Computed values

PBEsol predicts that tetragonal AlKSe2 in I4/mcm, No. 140 (+1.2% biaxial strain in the (001) plane) has a calculated band gap of 2.84 eV.

mBJ gives monoclinic ordered Cs0.5Rb0.5Ag3Te2 in C2/m, No. 12 (-0.8% uniaxial strain along [001]) a calculated direct band gap of 2.971 eV.

HSE06+D3 gives triclinic C4H20B4Cl2N2O6 in P-1, No. 2 a calculated band gap of 5.42 eV.

r²SCAN gives monoclinic Mo4Ti in C2/m, No. 12 a volume per atom of 15.7 A^3/atom.